With r2SCAN on HSE06 geometries, we obtain for In-site Mg next to In-site Zr in bixbyite In2O3 [#206] (charge +1, spin 1/2, on the In site with 6 O at a mean 2.18 Å and the In site with 6 O at a mean 2.19 Å, about C1 symmetry, nucleus: In with 6 O at 2.13 to 2.19 Å, 2.19 Å from the atom with the most spin) a CQ(¹¹⁵In) of -83.9 MHz and a spin density integrated over the atom's Voronoi cell of -0.009 electrons.

With DD-PBE0 on HSE06 geometries, we obtain for Zn on Ga's site next to a vacancy of O in InGaZnO4 [P2/m] (Ga and Zn ordered in rows, charge 0, spin 1/2, on the O site with 2 Ga and 2 Zn at a mean 1.99 Å, about Cs symmetry, nucleus: In with 6 O at 2.15 to 2.21 Å, 3.57 Å from the atom with the most spin, mean of 2 alike) (remark: this charge is never the stable one) a CQ(¹¹⁵In) of 142 MHz and a spin density integrated over the atom's Voronoi cell of 0.003 electrons.